Calculated properties

When a defect pair of Fe replacing Ga and Zn replacing Ga in gallium nitride (charge -1, spin 5/2, about Cs symmetry, nucleus: Ga with 4 N at 1.94 to 1.95 Å, 3.19 Å from the atom with the most spin, mean of 2 alike, the higher in isotropic coupling's size of 2 such) is calculated with PBEsol on HSE06 geometries (remark: the isotropic part lacks core polarization), the gallium-69 contact hyperfine constant is 10.4 MHz and the Ga-69 dipolar hyperfine constant A_dip (A∥ = A_iso + 2A_dip) is 1.10 MHz.